Calculations on the gas-phase dissociative electron attachment e⁻ + CoMe(CO)3 → CoMe(CO)2⁻ + CO with CCSD(T)//ωB97X-D3(BJ) (remark: not checked against measurements; some of this molecule's thresholds have a large triples correction; a ground state's spin is unsure) yield a thermochemical onset at 0 K of 0.05 eV. With HSE06 ΔSCF on r2SCAN+rVV10 geometries, we obtain for a surface O atom (bonded to Si, and to Si of the adsorbate; level with the adsorbate-free surface's top heavy atom) beside the adsorbed product of the step O-H* + SiH3(NiPr2) → O-SiH3* + HNiPr2 on Si0.5Ge0.5(100) with Si–OH and Ge–H on every dimer, alternating sides along the dimer row (coverage 0.82 per nm²) (remark: its lab check passed, but had no case like this; one random arrangement of the alloy; the product may have lower forms) an O 1s binding energy (referenced to the vacuum level of the adsorbate-free surface, calibrated to one measured line) of 536.04 eV. With r2SCAN meta-GGA, we obtain for a Ga vacancy near the interface of SiO2 on GaN(1-100) (3.4 Å into the GaN from interface 2, at a site bonded to 4 N, Fermi level at the VBM of GaN, against α-Ga) (remark: one site in one model; not checked against measurements) an E_form(q = 0) of 7.45 eV, an E_form(q = -1) of 8.51 eV, an E_form(q = -2) of 9.98 eV and an E_form(q = -3) of 12.01 eV. With PBEsol at r2SCAN's lattice, we obtain for Si at the Hf position complexed with Sr at the Hf position in ordered Hf0.5Zr0.5O2 [Pc, no. 7] (polar orthorhombic phase, Hf and Zr in alternate (001) planes, charge -2, C1 symmetry, local vibrational mode: the highest of 3) (remark: its lab check passed, but had no case like this) a harmonic wavenumber of 847 cm-1. Calculations on an ordered monolayer of the sulfonic acid C8H18O3S (R-SO3H → RSO3* + H*, R = octyl, H* on a surface anion) on bare GeO2(110) in the rutile structure (3.74 molecules per nm², 2 per cell) with BEEF-vdW on rev-vdW-DF2 geometries (remark: not checked against measurements; sensitive to the slab's thickness) yield a ΔE_rxn per molecule (vs uncoated surface + gas, negative if favourable) of -1.94 eV. Calculations on diffusive transport of tungsten along the Ir(111)/TiN(111) coincidence interface (TiN terminated by Ti) (matched at 16:13 surface cells, rotated by 13.9°, TiN strained by 0.8% and 0.8%) with r2SCAN meta-GGA (remark: this method missed its lab check; an idealized interface; metastable, as the host can rebuild around the defect) yield a segregation energy from the energetically most favorable site in bulk iridium (negative if exothermic) of 0.25 eV. With harmonic transition-state theory on r2SCAN+rVV10//rev-vdW-DF2, we obtain for N(CH3)2 elimination from Mo((CH3)3CN)2(N(CH3)2)2* to Mo((CH3)3CN)2(N(CH3)2)* + N(CH3)2* on Mo(321) with a NH precoverage of 9.0 per nm² (1.67 nm² cell) (remark: the same calculation in rev-vdW-DF2 missed its lab check on clean surfaces' barriers; the layer rearranges into a higher form than its reference, and a lower one may exist; the search may have missed a lower arrangement of the layer; any barrier to entering the layer is left out; may be too fast, as any rise to the separated fragments isn't counted) a log10 of the unblocked reaction probability per gas-surface encounter at 300 °C (no blocking by the layer) of 0.0. Calculations on W substituting for Co at the Σ3 (112)[1-10] symmetric tilt grain boundary in fluorite CoSi2 (one solute atom per 1.04 nm²) with DFT (PBEsol) (remark: not checked against measurements) yield a segregation energy from its most stable form, off the lattice sites beside an empty Co site, in bulk CoSi2 (negative if bound) (most stable site) of -1.08 eV. With r2SCAN+rVV10, we obtain for the reaction P-O + HBr → P-Br + H-O of one molecule with one P-O bond in borophosphosilicate glass (Si28B6P4O75, B:P:Si = 3:2:14) (at one 1.58 Å bond picked for a low transition state and for a low product, with the attacked P bonded to 4 O, and the leaving O to 1 P and 1 Si at an angle of 137° to the bond, at the transition state) (remark: the glass is a bond-switching model; other bonds change too; the highest of 2 saddles; a higher saddle may lie on the way) a Bader atomic charge Q of the attacked phosphorus centre of 3.37 e, an atoms-in-molecules (AIM) net charge of the leaving oxygen of -1.50 e, a QTAIM charge of the molecule's Br atom of -0.38 e and an AIM charge on the hydrogen atom being transferred of 0.68 e. Calculations on a Ga atom (in a molecule with no bond to the surface; bonded to 3 C) of intact adsorbed GaEt3 on ruthenium (0001) bearing a complete H adlayer in the fcc positions (coverage 0.99 per nm²) with r2SCAN on r2SCAN+rVV10 geometries (remark: a charge-transfer final state, so the main line may lie higher) yield a Q_Bader of Ga (final state, incl. core-hole charge) of 1.32 e and a core-hole-induced increase in the adsorbate's Bader electron count (overestimates CT) of 0.44. With RPBE ΔSCF on r2SCAN+rVV10 geometries, we obtain for a surface N atom (bonded to 3 Ta, and to Ta of the adsorbate; 0.2 Å above the adsorbate-free surface's top heavy atom) beside the adsorbed product of the step N-TaCl4* + NH2 → N-TaCl3(NH2)* + Cl (earlier: TaCl5 binds at N-H and loses Cl as HCl) on θ-TaN(0001), with a full layer of NH in the places of the next N (coverage 1.12 per nm²) (remark: its lab check passed, but had no case like this; an idealized termination; the slab is probably too thin, so it may be 0.4 eV off; the product may have lower forms) a N 1s BE (vs. E_F, one-point calibration to experiment) of 396.68 eV and a N 1s chemical shift referenced to the substrate's own N 1s line of -1.35 eV. With r2SCAN+rVV10, we obtain for a surface Cu atom (bonded to 9 Cu, and to Si of the adsorbate; level with the adsorbate-free surface's top heavy atom; one of 2 alike) beside the adsorbed product of the step SiH2Cl* → SiH2* + Cl* (earlier: SiH2Cl2 dissociates at its bond to Cl) on bare Cu(111) (coverage 1.14 per nm²) (remark: the product may have lower forms) a smallest bonded Cu–Cu distance of 2.46 Å, a length of the longest copper–copper bond of 2.60 Å and a Cu(surface)-Si(adsorbate) bond distance of 2.29 Å. With RPBE//r2SCAN+rVV10, we obtain for the reaction Zr* + 4 F* + 4 HNMe2(g) → Zr vacancy + Zr(NMe2)4(g) + 4 HF(g) at a top Zr atom (originally bonded to 6 F) on amorphous-state ZrF4 (1.39 nm² cell) (remark: r2SCAN+rVV10 missed its lab check on which materials etch; one site of one small amorphous model) a net reaction energy per atom removed of 6.67 eV. Calculations on Os at the Al position in α-Al2O3 [R-3c, no. 167] (charge +2, spin 3/2, about C3 symmetry, nucleus: Os with 6 O at 1.91 to 1.96 Å, part of the defect and with the most spin) with PBEsol on HSE06 geometries (remark: transition-metal guests' couplings missed their lab check; much of the isotropic part may be the PAW potential's error; the PAW potential made test molecules' isotropic parts too large; the orbital term is left out, and may be large; the isotropic part lacks core polarization) yield an isotropic part of the ¹⁸⁹Os hyperfine tensor of -211 MHz. With r2SCAN meta-GGA, we obtain for Au migration by the vacancy mechanism in W2C [P-31m] (on W's site, paired with a vacancy of W) (remark: not checked against measurements) a binding energy of the solute–vacancy pair (positive values mean binding) of 0.71 eV. Calculations on substitutional P on Ti sites at the (101) twin boundary in C54 TiSi2 (2.49 solute atoms per nm², with a the shortest axis and c the longest) with LAK + Landauer transport (remark: the same calculation in r2SCAN missed its lab check on pure metals' clean boundaries; the solute changed the boundary's structure; may not be converged) yield an increase in resistance-area product over the clean boundary of 0.178 fΩ m², a RA of 1.14 fΩ m², a mean electron reflection probability of 42.5 % and an areal Landauer conductance of 0.3720 ×10¹⁵ S/m².